Relaxed structures from a DFT study of the reaction Ge2H6(g) → GeH3* + GeH3* (dissociative adsorption) at the two atoms of one dimer (bare Si and bare Si) on otherwise H-covered Si0.25Ge0.75(001)-2×1, strained to the lattice of Si (−3.0%)

They can include metastable forms and reference structures, such as a clean host or a free molecule. Learned potentials proposed many of the starting structures, and made any amorphous part.

A slab (Ge85H52Si29), relaxed in r2SCAN+rVV10 with the first 64 atoms held:
166
Lattice="15.3748 0 0 0 15.3748 0 0 0 27.5" pbc="T T F"
H 1.922 0.773 6
H 5.766 0.773 6
H 9.609 0.773 6
H 13.453 0.773 6
H 1.922 3.07 6
H 5.766 3.07 6
H 9.609 3.07 6
H 13.453 3.07 6
H 1.922 4.617 6
H 9.609 4.617 6
H 13.453 4.617 6
H 5.766 4.654 6.033
H 1.922 6.914 6
H 5.766 6.877 6.033
H 9.609 6.914 6
H 13.453 6.914 6
H 1.922 8.461 6
H 5.766 8.461 6
H 9.609 8.461 6
H 13.453 8.498 6.033
H 13.453 10.72 6.033
H 1.922 10.758 6
H 5.766 10.758 6
H 9.609 10.758 6
H 1.922 12.342 6.033
H 5.766 12.342 6.033
H 9.609 12.305 6
H 13.453 12.305 6
H 1.922 14.564 6.033
H 5.766 14.564 6.033
H 9.609 14.601 6
H 13.453 14.601 6
Ge 1.922 1.922 7.026
Ge 5.766 1.922 7.026
Ge 9.609 1.922 7.026
Ge 13.453 1.922 7.026
Ge 1.922 5.766 7.026
Si 5.766 5.766 7.026
Ge 9.609 5.766 7.026
Ge 13.453 5.766 7.026
Ge 1.922 9.609 7.026
Ge 5.766 9.609 7.026
Ge 9.609 9.609 7.026
Si 13.453 9.609 7.026
Si 1.922 13.453 7.026
Si 5.766 13.453 7.026
Ge 9.609 13.453 7.026
Ge 13.453 13.453 7.026
Ge 0 1.922 8.456
Ge 3.844 1.922 8.456
Si 7.687 1.922 8.456
Ge 11.531 1.922 8.456
Ge 0 5.766 8.456
Si 3.844 5.766 8.456
Ge 7.687 5.766 8.456
Ge 11.531 5.766 8.456
Ge 0 9.609 8.456
Ge 3.844 9.609 8.456
Ge 7.687 9.609 8.456
Si 11.531 9.609 8.456
Ge 0 13.453 8.456
Ge 3.844 13.453 8.456
Si 7.687 13.453 8.456
Ge 11.531 13.453 8.456
Si 7.657 0.001 9.805
Si 11.567 11.51 9.819
Ge 3.842 0.001 9.903
Ge 11.584 -0.001 9.908
Si 15.346 0.002 9.87
Ge 7.647 3.817 9.872
Ge 11.558 3.846 9.904
Ge 15.327 3.846 9.9
Ge 3.875 3.875 9.87
Ge 0.006 7.687 9.907
Ge 3.846 7.658 9.878
Ge 7.671 7.686 9.896
Ge 11.57 7.712 9.872
Ge 3.835 11.527 9.905
Si 15.37 11.526 9.859
Ge 7.668 11.558 9.872
Ge 1.922 3.857 11.246
Si 1.879 11.504 11.219
Ge 9.661 11.542 11.214
Ge 9.562 15.349 11.207
Si 1.877 15.357 11.199
Si 13.498 0.025 11.344
Ge 9.589 3.846 11.258
Si 1.936 7.71 11.253
Ge 9.624 7.718 11.27
Ge 13.454 11.527 11.297
Ge 5.804 15.371 11.349
Ge 5.764 3.846 11.408
Ge 13.442 3.823 11.438
Ge 5.761 7.673 11.382
Ge 13.465 7.683 11.393
Ge 5.765 11.541 11.389
Ge 1.914 1.878 12.593
Ge 9.585 1.899 12.632
Ge 1.917 5.806 12.64
Si 1.925 9.615 12.567
Si 9.663 9.645 12.599
Ge 1.924 13.439 12.57
Si 9.59 13.449 12.591
Ge 9.654 5.778 12.673
Si 13.448 1.867 12.808
Ge 5.78 9.596 12.85
Ge 13.431 9.632 12.841
Ge 13.453 13.477 12.768
Ge 5.74 1.907 12.874
Ge 5.785 5.776 12.899
Ge 13.459 5.774 12.91
Ge 5.786 13.464 12.878
Ge 0.047 1.91 14.139
Si 3.71 1.887 14.136
Ge 11.471 1.904 14.143
Ge 0.119 9.583 14.116
Ge 3.721 9.615 14.134
Ge 7.845 9.654 14.132
Ge 0.081 13.44 14.148
Si 7.831 13.441 14.128
Si 3.735 13.466 14.115
Ge 11.42 13.456 14.097
Ge 7.767 1.889 14.23
Si 0.106 5.795 14.171
Ge 3.75 5.757 14.23
Ge 11.412 9.511 14.198
Ge 7.803 5.775 14.273
Ge 11.453 5.896 14.288
Si 8.776 7.736 15.188
Ge 3.116 3.769 15.448
Ge 0.64 3.862 15.43
Si 0.645 7.676 15.419
Ge 10.85 11.522 15.423
Ge 3.172 11.576 15.425
Si 8.42 11.575 15.401
Si 8.39 15.308 15.424
Ge 3.162 15.357 15.422
Ge 8.458 3.812 15.537
Ge 10.938 3.851 15.474
Ge 3.07 7.708 15.481
Ge 0.699 11.511 15.452
Ge 0.681 15.369 15.463
Ge 10.823 15.356 15.453
Si 11.071 7.736 15.812
H 5.966 9.108 16.747
H 0.061 7.725 16.79
H 8.093 7.834 16.844
H 3.788 11.563 16.834
H 7.813 11.556 16.766
H 7.824 15.246 16.804
H 3.765 15.343 16.834
H 3.663 3.706 16.883
H 0.066 3.837 16.854
H 11.497 3.754 16.904
H 3.616 7.79 16.918
H 0.116 11.491 16.873
H 11.415 11.594 16.85
H 11.413 15.319 16.871
H 0.117 15.36 16.892
H 7.894 3.813 16.968
H 5.524 5.38 16.988
Ge 6.785 8.236 17.687
Ge 5.823 6.119 18.281
H 7.382 9.064 18.819
H 6.836 5.352 19.116
H 4.545 6.346 19.075

A slab (Ge85H52Si29), relaxed in r2SCAN+rVV10 with the first 64 atoms held:
166
Lattice="15.3748 0 0 0 15.3748 0 0 0 27.5" pbc="T T F"
H 1.922 0.773 6
H 5.766 0.773 6
H 9.609 0.773 6
H 13.453 0.773 6
H 1.922 3.07 6
H 5.766 3.07 6
H 9.609 3.07 6
H 13.453 3.07 6
H 1.922 4.617 6
H 9.609 4.617 6
H 13.453 4.617 6
H 5.766 4.654 6.033
H 1.922 6.914 6
H 5.766 6.877 6.033
H 9.609 6.914 6
H 13.453 6.914 6
H 1.922 8.461 6
H 5.766 8.461 6
H 9.609 8.461 6
H 13.453 8.498 6.033
H 13.453 10.72 6.033
H 1.922 10.758 6
H 5.766 10.758 6
H 9.609 10.758 6
H 1.922 12.342 6.033
H 5.766 12.342 6.033
H 9.609 12.305 6
H 13.453 12.305 6
H 1.922 14.564 6.033
H 5.766 14.564 6.033
H 9.609 14.601 6
H 13.453 14.601 6
Ge 1.922 1.922 7.026
Ge 5.766 1.922 7.026
Ge 9.609 1.922 7.026
Ge 13.453 1.922 7.026
Ge 1.922 5.766 7.026
Si 5.766 5.766 7.026
Ge 9.609 5.766 7.026
Ge 13.453 5.766 7.026
Ge 1.922 9.609 7.026
Ge 5.766 9.609 7.026
Ge 9.609 9.609 7.026
Si 13.453 9.609 7.026
Si 1.922 13.453 7.026
Si 5.766 13.453 7.026
Ge 9.609 13.453 7.026
Ge 13.453 13.453 7.026
Ge 0 1.922 8.456
Ge 3.844 1.922 8.456
Si 7.687 1.922 8.456
Ge 11.531 1.922 8.456
Ge 0 5.766 8.456
Si 3.844 5.766 8.456
Ge 7.687 5.766 8.456
Ge 11.531 5.766 8.456
Ge 0 9.609 8.456
Ge 3.844 9.609 8.456
Ge 7.687 9.609 8.456
Si 11.531 9.609 8.456
Ge 0 13.453 8.456
Ge 3.844 13.453 8.456
Si 7.687 13.453 8.456
Ge 11.531 13.453 8.456
Si 7.657 0 9.805
Si 11.559 11.506 9.825
Ge 3.842 0.001 9.902
Ge 11.583 0 9.908
Si 15.345 0.004 9.87
Ge 7.65 3.816 9.871
Ge 11.569 3.843 9.898
Ge 15.332 3.846 9.9
Ge 3.877 3.875 9.868
Ge 0.007 7.688 9.907
Ge 3.846 7.66 9.878
Ge 7.67 7.687 9.896
Ge 11.57 7.714 9.872
Ge 3.833 11.526 9.907
Si 15.367 11.526 9.86
Ge 7.665 11.557 9.874
Ge 9.6 3.828 11.243
Ge 1.926 3.862 11.247
Si 1.876 11.508 11.22
Ge 9.651 11.526 11.226
Ge 9.561 15.341 11.208
Si 1.876 15.367 11.198
Si 13.497 0.03 11.344
Si 1.937 7.717 11.254
Ge 9.624 7.716 11.271
Ge 13.45 11.525 11.298
Ge 5.804 15.371 11.349
Ge 5.765 3.845 11.403
Ge 13.448 3.823 11.439
Ge 5.761 7.681 11.382
Ge 13.466 7.68 11.392
Ge 5.763 11.54 11.392
Ge 1.919 1.885 12.598
Ge 9.587 1.892 12.632
Ge 1.923 5.813 12.638
Ge 9.678 5.758 12.644
Si 1.924 9.622 12.573
Si 9.644 9.63 12.624
Ge 1.917 13.447 12.563
Si 9.587 13.441 12.591
Si 13.453 1.87 12.813
Ge 13.425 9.628 12.841
Ge 13.447 13.481 12.762
Ge 5.742 1.907 12.872
Ge 5.79 5.778 12.886
Ge 13.47 5.772 12.912
Ge 5.775 9.6 12.862
Ge 5.783 13.464 12.879
Ge 0.053 1.922 14.145
Si 3.717 1.897 14.142
Ge 11.472 1.901 14.146
Ge 0.112 9.583 14.116
Ge 3.717 9.63 14.149
Si 7.829 13.438 14.129
Ge 0.072 13.452 14.138
Si 3.726 13.477 14.106
Ge 11.419 13.453 14.095
Ge 7.768 1.884 14.23
Si 0.117 5.799 14.176
Ge 3.76 5.77 14.221
Ge 7.828 5.758 14.218
Ge 11.408 9.504 14.205
Ge 7.823 9.641 14.179
Ge 11.459 5.888 14.281
Si 8.778 7.701 15.181
Ge 0.662 3.87 15.439
Si 0.652 7.682 15.423
Ge 0.673 11.522 15.441
Ge 10.854 11.52 15.425
Ge 3.142 11.6 15.422
Si 8.424 11.58 15.412
Si 8.39 15.304 15.424
Ge 3.161 15.364 15.421
Ge 0.68 0 15.462
Ge 3.142 3.787 15.451
Ge 8.453 3.816 15.525
Ge 10.935 3.849 15.474
Ge 3.079 7.713 15.486
Ge 10.823 15.352 15.454
Si 11.069 7.72 15.809
H 0.067 7.728 16.794
H 8.071 7.772 16.82
H 3.723 11.631 16.842
H 7.835 11.589 16.785
H 7.823 15.242 16.804
H 3.764 15.336 16.832
H 0.084 3.847 16.862
H 3.714 3.752 16.878
H 11.493 3.754 16.904
H 7.869 3.852 16.949
H 6.029 6.362 16.908
H 3.632 7.772 16.922
H 0.091 11.508 16.862
H 11.419 11.594 16.852
H 11.412 15.312 16.871
H 0.116 15.36 16.89
H 5.496 10.079 17.111
Ge 6.874 7.288 17.77
Ge 5.848 9.362 18.402
H 7.617 6.508 18.847
H 4.599 9.086 19.224
H 6.853 10.17 19.211

A slab (Ge85H52Si29), relaxed in r2SCAN+rVV10 with the first 64 atoms held:
166
Lattice="15.3748 0 0 0 15.3748 0 0 0 27.5" pbc="T T F"
H 1.922 0.773 6
H 5.766 0.773 6
H 9.609 0.773 6
H 13.453 0.773 6
H 1.922 3.07 6
H 5.766 3.07 6
H 9.609 3.07 6
H 13.453 3.07 6
H 1.922 4.617 6
H 9.609 4.617 6
H 13.453 4.617 6
H 5.766 4.654 6.033
H 1.922 6.914 6
H 5.766 6.877 6.033
H 9.609 6.914 6
H 13.453 6.914 6
H 1.922 8.461 6
H 5.766 8.461 6
H 9.609 8.461 6
H 13.453 8.498 6.033
H 13.453 10.72 6.033
H 1.922 10.758 6
H 5.766 10.758 6
H 9.609 10.758 6
H 1.922 12.342 6.033
H 5.766 12.342 6.033
H 9.609 12.305 6
H 13.453 12.305 6
H 1.922 14.564 6.033
H 5.766 14.564 6.033
H 9.609 14.601 6
H 13.453 14.601 6
Ge 1.922 1.922 7.026
Ge 5.766 1.922 7.026
Ge 9.609 1.922 7.026
Ge 13.453 1.922 7.026
Ge 1.922 5.766 7.026
Si 5.766 5.766 7.026
Ge 9.609 5.766 7.026
Ge 13.453 5.766 7.026
Ge 1.922 9.609 7.026
Ge 5.766 9.609 7.026
Ge 9.609 9.609 7.026
Si 13.453 9.609 7.026
Si 1.922 13.453 7.026
Si 5.766 13.453 7.026
Ge 9.609 13.453 7.026
Ge 13.453 13.453 7.026
Ge 0 1.922 8.456
Ge 3.844 1.922 8.456
Si 7.687 1.922 8.456
Ge 11.531 1.922 8.456
Ge 0 5.766 8.456
Si 3.844 5.766 8.456
Ge 7.687 5.766 8.456
Ge 11.531 5.766 8.456
Ge 0 9.609 8.456
Ge 3.844 9.609 8.456
Ge 7.687 9.609 8.456
Si 11.531 9.609 8.456
Ge 0 13.453 8.456
Ge 3.844 13.453 8.456
Si 7.687 13.453 8.456
Ge 11.531 13.453 8.456
Si 7.657 0 9.804
Si 11.565 11.508 9.823
Ge 3.841 0.001 9.902
Ge 11.586 -0.001 9.909
Si 15.347 0.003 9.872
Ge 7.651 3.817 9.871
Ge 11.566 3.845 9.902
Ge 15.329 3.846 9.902
Ge 3.874 3.875 9.868
Ge 0.003 7.687 9.908
Ge 3.843 7.658 9.877
Ge 7.672 7.686 9.895
Ge 11.571 7.712 9.874
Ge 3.831 11.527 9.904
Si 15.366 11.526 9.86
Ge 7.667 11.558 9.872
Ge 1.924 3.86 11.248
Si 1.875 11.507 11.219
Ge 9.657 11.535 11.218
Ge 9.562 15.342 11.205
Si 1.877 15.362 11.201
Si 13.499 0.027 11.348
Ge 9.597 3.839 11.25
Si 1.933 7.713 11.251
Ge 9.624 7.714 11.271
Ge 13.452 11.523 11.303
Ge 5.803 15.37 11.346
Ge 5.764 3.844 11.401
Ge 13.446 3.828 11.444
Ge 5.76 7.675 11.375
Ge 13.465 7.681 11.399
Ge 5.762 11.545 11.383
Ge 1.918 1.883 12.598
Ge 9.587 1.894 12.626
Ge 1.919 5.811 12.639
Si 1.919 9.618 12.567
Si 9.657 9.637 12.608
Ge 1.922 13.442 12.57
Si 9.588 13.445 12.592
Ge 9.669 5.767 12.664
Si 13.454 1.87 12.813
Ge 5.768 9.6 12.839
Ge 13.452 13.477 12.77
Ge 5.738 1.906 12.867
Ge 5.784 5.776 12.885
Ge 13.463 5.776 12.924
Ge 13.427 9.628 12.851
Ge 5.784 13.465 12.876
Ge 0.054 1.919 14.147
Si 3.716 1.893 14.14
Ge 11.471 1.9 14.141
Ge 0.12 9.581 14.124
Ge 3.717 9.62 14.129
Ge 7.823 9.662 14.131
Ge 0.081 13.443 14.149
Si 7.827 13.44 14.128
Si 3.734 13.469 14.113
Ge 11.418 13.452 14.098
Ge 7.765 1.883 14.219
Si 0.118 5.8 14.181
Ge 3.757 5.768 14.22
Ge 7.81 5.767 14.238
Ge 11.404 9.508 14.21
Ge 11.451 5.898 14.301
Si 8.743 7.733 15.175
Ge 3.143 3.784 15.449
Ge 0.663 3.868 15.439
Si 0.668 7.68 15.429
Ge 10.841 11.522 15.428
Ge 3.173 11.581 15.424
Si 8.41 11.576 15.406
Si 8.387 15.308 15.421
Ge 3.165 15.36 15.422
Ge 8.445 3.808 15.523
Ge 10.929 3.844 15.473
Ge 3.096 7.714 15.487
Ge 0.7 11.514 15.453
Ge 0.685 15.372 15.464
Ge 10.82 15.354 15.453
Si 11.031 7.735 15.823
H 7.843 8.016 16.692
H 0.079 7.728 16.798
H 3.79 11.567 16.83
H 7.801 11.557 16.77
H 3.769 15.341 16.834
H 7.819 15.252 16.8
H 3.714 3.748 16.876
H 11.485 3.733 16.904
H 0.088 3.842 16.864
H 7.857 3.808 16.948
H 3.673 7.792 16.911
H 0.119 11.497 16.875
H 11.406 11.597 16.855
H 11.408 15.319 16.871
H 0.122 15.361 16.894
H 6.12 6.302 17.14
Ge 7.135 7.175 17.864
H 9.873 5.454 18.067
H 6.436 8.294 18.632
Ge 8.89 6.048 19.056
H 8.239 4.955 19.892
H 9.574 7.062 19.958

A slab (Ge85H52Si29), relaxed in r2SCAN+rVV10 with the first 64 atoms held:
166
Lattice="15.3748 0 0 0 15.3748 0 0 0 27.5" pbc="T T F"
H 1.922 0.773 6
H 5.766 0.773 6
H 9.609 0.773 6
H 13.453 0.773 6
H 1.922 3.07 6
H 5.766 3.07 6
H 9.609 3.07 6
H 13.453 3.07 6
H 1.922 4.617 6
H 9.609 4.617 6
H 13.453 4.617 6
H 5.766 4.654 6.033
H 1.922 6.914 6
H 5.766 6.877 6.033
H 9.609 6.914 6
H 13.453 6.914 6
H 1.922 8.461 6
H 5.766 8.461 6
H 9.609 8.461 6
H 13.453 8.498 6.033
H 13.453 10.72 6.033
H 1.922 10.758 6
H 5.766 10.758 6
H 9.609 10.758 6
H 1.922 12.342 6.033
H 5.766 12.342 6.033
H 9.609 12.305 6
H 13.453 12.305 6
H 1.922 14.564 6.033
H 5.766 14.564 6.033
H 9.609 14.601 6
H 13.453 14.601 6
Ge 1.922 1.922 7.026
Ge 5.766 1.922 7.026
Ge 9.609 1.922 7.026
Ge 13.453 1.922 7.026
Ge 1.922 5.766 7.026
Si 5.766 5.766 7.026
Ge 9.609 5.766 7.026
Ge 13.453 5.766 7.026
Ge 1.922 9.609 7.026
Ge 5.766 9.609 7.026
Ge 9.609 9.609 7.026
Si 13.453 9.609 7.026
Si 1.922 13.453 7.026
Si 5.766 13.453 7.026
Ge 9.609 13.453 7.026
Ge 13.453 13.453 7.026
Ge 0 1.922 8.456
Ge 3.844 1.922 8.456
Si 7.687 1.922 8.456
Ge 11.531 1.922 8.456
Ge 0 5.766 8.456
Si 3.844 5.766 8.456
Ge 7.687 5.766 8.456
Ge 11.531 5.766 8.456
Ge 0 9.609 8.456
Ge 3.844 9.609 8.456
Ge 7.687 9.609 8.456
Si 11.531 9.609 8.456
Ge 0 13.453 8.456
Ge 3.844 13.453 8.456
Si 7.687 13.453 8.456
Ge 11.531 13.453 8.456
Si 7.655 0.001 9.804
Si 11.563 11.507 9.824
Ge 3.839 0.001 9.902
Ge 11.583 0 9.911
Si 15.344 0.003 9.874
Ge 7.652 3.817 9.872
Ge 11.564 3.845 9.903
Ge 15.335 3.844 9.898
Ge 3.876 3.874 9.868
Ge 0.007 7.688 9.906
Ge 3.847 7.659 9.878
Ge 7.665 7.687 9.897
Ge 11.566 7.712 9.872
Ge 3.834 11.528 9.904
Si 15.372 11.527 9.858
Ge 7.667 11.557 9.873
Ge 1.925 3.858 11.248
Si 1.879 11.506 11.22
Ge 9.656 11.532 11.224
Ge 9.56 15.345 11.208
Si 1.876 15.361 11.202
Ge 9.597 3.841 11.255
Si 1.935 7.713 11.253
Ge 9.621 7.717 11.269
Ge 13.457 11.533 11.294
Ge 5.801 15.372 11.346
Si 13.495 0.028 11.352
Ge 5.764 3.845 11.402
Ge 13.451 3.816 11.433
Ge 5.757 7.677 11.385
Ge 13.462 7.682 11.389
Ge 5.763 11.541 11.386
Ge 1.917 1.882 12.599
Ge 9.581 1.897 12.633
Ge 1.917 5.809 12.638
Si 1.927 9.618 12.569
Si 9.625 9.634 12.613
Ge 1.922 13.441 12.571
Si 9.583 13.445 12.593
Ge 9.623 5.772 12.661
Si 13.451 1.871 12.82
Ge 13.455 9.635 12.832
Ge 13.453 13.477 12.776
Ge 5.737 1.906 12.868
Ge 5.784 5.771 12.889
Ge 13.487 5.768 12.899
Ge 5.779 9.606 12.85
Ge 5.78 13.465 12.873
Ge 0.054 1.917 14.15
Si 3.714 1.894 14.142
Ge 0.13 9.584 14.128
Ge 3.723 9.619 14.131
Si 7.822 13.444 14.128
Si 3.733 13.468 14.115
Ge 11.413 13.459 14.099
Ge 7.76 1.889 14.227
Ge 11.464 1.897 14.15
Si 0.12 5.796 14.186
Ge 3.754 5.764 14.216
Ge 7.8 5.795 14.248
Ge 11.458 5.794 14.234
Ge 7.825 9.628 14.157
Ge 11.421 9.599 14.161
Ge 0.082 13.443 14.153
Ge 0.663 3.864 15.444
Si 0.678 7.679 15.426
Ge 3.178 11.578 15.428
Si 8.376 11.572 15.406
Ge 10.807 11.55 15.445
Si 8.379 15.31 15.423
Ge 3.166 15.36 15.424
Ge 3.143 3.785 15.452
Ge 8.4 3.827 15.533
Ge 10.883 3.821 15.496
Ge 3.104 7.71 15.486
Si 8.428 7.736 15.471
Si 10.822 7.712 15.474
Ge 0.704 11.517 15.458
Ge 0.686 15.372 15.468
Ge 10.811 15.354 15.459
H 0.1 7.729 16.799
H 3.792 11.567 16.834
H 7.788 11.579 16.777
H 7.812 15.249 16.803
H 3.769 15.341 16.835
H 3.713 3.749 16.878
H 0.08 3.844 16.864
H 11.48 3.767 16.91
H 3.667 7.777 16.911
H 0.115 11.494 16.877
H 11.404 11.6 16.859
H 11.404 15.313 16.875
H 0.12 15.361 16.896
H 7.846 3.818 16.965
H 6.078 8.41 17.576
H 13.192 7.553 17.68
Ge 11.678 7.744 17.684
Ge 7.506 7.874 17.653
H 7.475 6.505 18.329
H 11.357 9.067 18.375
H 11.052 6.614 18.5
H 8.325 8.823 18.526

A slab (Ge85H52Si29), relaxed in r2SCAN+rVV10 with the first 64 atoms held:
166
Lattice="15.3748 0 0 0 15.3748 0 0 0 27.5" pbc="T T F"
H 1.922 0.773 6
H 5.766 0.773 6
H 9.609 0.773 6
H 13.453 0.773 6
H 1.922 3.07 6
H 5.766 3.07 6
H 9.609 3.07 6
H 13.453 3.07 6
H 1.922 4.617 6
H 9.609 4.617 6
H 13.453 4.617 6
H 5.766 4.654 6.033
H 1.922 6.914 6
H 5.766 6.877 6.033
H 9.609 6.914 6
H 13.453 6.914 6
H 1.922 8.461 6
H 5.766 8.461 6
H 9.609 8.461 6
H 13.453 8.498 6.033
H 13.453 10.72 6.033
H 1.922 10.758 6
H 5.766 10.758 6
H 9.609 10.758 6
H 1.922 12.342 6.033
H 5.766 12.342 6.033
H 9.609 12.305 6
H 13.453 12.305 6
H 1.922 14.564 6.033
H 5.766 14.564 6.033
H 9.609 14.601 6
H 13.453 14.601 6
Ge 1.922 1.922 7.026
Ge 5.766 1.922 7.026
Ge 9.609 1.922 7.026
Ge 13.453 1.922 7.026
Ge 1.922 5.766 7.026
Si 5.766 5.766 7.026
Ge 9.609 5.766 7.026
Ge 13.453 5.766 7.026
Ge 1.922 9.609 7.026
Ge 5.766 9.609 7.026
Ge 9.609 9.609 7.026
Si 13.453 9.609 7.026
Si 1.922 13.453 7.026
Si 5.766 13.453 7.026
Ge 9.609 13.453 7.026
Ge 13.453 13.453 7.026
Ge 0 1.922 8.456
Ge 3.844 1.922 8.456
Si 7.687 1.922 8.456
Ge 11.531 1.922 8.456
Ge 0 5.766 8.456
Si 3.844 5.766 8.456
Ge 7.687 5.766 8.456
Ge 11.531 5.766 8.456
Ge 0 9.609 8.456
Ge 3.844 9.609 8.456
Ge 7.687 9.609 8.456
Si 11.531 9.609 8.456
Ge 0 13.453 8.456
Ge 3.844 13.453 8.456
Si 7.687 13.453 8.456
Ge 11.531 13.453 8.456
Si 7.657 0.001 9.805
Si 11.567 11.51 9.819
Ge 3.842 0.001 9.903
Ge 11.584 -0.001 9.908
Si 15.346 0.002 9.87
Ge 7.647 3.818 9.872
Ge 11.558 3.846 9.904
Ge 15.327 3.846 9.9
Ge 3.875 3.875 9.87
Ge 0.006 7.687 9.907
Ge 3.846 7.658 9.878
Ge 7.671 7.686 9.896
Ge 11.57 7.712 9.872
Ge 3.835 11.527 9.905
Si 15.37 11.526 9.859
Ge 7.668 11.558 9.872
Ge 1.922 3.857 11.246
Si 1.879 11.504 11.219
Ge 9.661 11.542 11.213
Ge 9.562 15.349 11.207
Si 1.877 15.357 11.199
Si 13.498 0.025 11.344
Ge 9.589 3.847 11.258
Si 1.936 7.71 11.253
Ge 9.624 7.718 11.27
Ge 13.454 11.527 11.297
Ge 5.804 15.371 11.349
Ge 5.764 3.846 11.408
Ge 13.442 3.823 11.438
Ge 5.761 7.673 11.382
Ge 13.465 7.683 11.393
Ge 5.765 11.54 11.389
Ge 1.914 1.878 12.593
Ge 9.584 1.9 12.632
Ge 1.917 5.806 12.64
Si 1.925 9.615 12.568
Si 9.663 9.646 12.598
Ge 1.924 13.438 12.57
Si 9.59 13.449 12.591
Ge 9.654 5.778 12.673
Si 13.448 1.867 12.808
Ge 5.78 9.596 12.85
Ge 13.431 9.632 12.841
Ge 13.453 13.477 12.768
Ge 5.74 1.907 12.874
Ge 5.785 5.776 12.9
Ge 13.458 5.774 12.909
Ge 5.786 13.464 12.878
Ge 0.047 1.91 14.139
Si 3.71 1.887 14.136
Ge 11.471 1.904 14.143
Ge 0.119 9.583 14.116
Ge 3.721 9.614 14.134
Ge 7.845 9.654 14.131
Ge 0.081 13.44 14.148
Si 7.831 13.441 14.128
Si 3.735 13.466 14.114
Ge 11.42 13.456 14.097
Ge 7.767 1.889 14.231
Si 0.106 5.794 14.17
Ge 3.75 5.757 14.23
Ge 11.412 9.511 14.198
Ge 7.802 5.776 14.274
Ge 11.453 5.896 14.288
Si 8.776 7.737 15.188
Ge 3.116 3.769 15.448
Ge 0.64 3.862 15.43
Si 0.645 7.676 15.418
Ge 10.85 11.522 15.423
Ge 3.173 11.576 15.426
Si 8.42 11.575 15.4
Si 8.39 15.307 15.424
Ge 3.162 15.357 15.422
Ge 8.458 3.812 15.537
Ge 10.939 3.851 15.474
Ge 3.069 7.708 15.481
Ge 0.699 11.511 15.452
Ge 0.681 15.369 15.463
Ge 10.824 15.356 15.453
Si 11.071 7.736 15.812
H 5.959 9.097 16.728
H 0.06 7.724 16.789
H 8.095 7.841 16.847
H 3.788 11.563 16.834
H 7.813 11.556 16.765
H 7.824 15.246 16.804
H 3.765 15.343 16.834
H 3.663 3.707 16.883
H 0.065 3.837 16.854
H 11.496 3.754 16.904
H 3.614 7.788 16.919
H 0.116 11.491 16.873
H 11.415 11.594 16.85
H 11.413 15.319 16.871
H 0.117 15.36 16.891
H 7.896 3.812 16.969
H 5.529 5.373 16.997
Ge 6.779 8.239 17.679
Ge 5.827 6.121 18.285
H 7.361 9.08 18.809
H 6.846 5.363 19.123
H 4.55 6.346 19.081
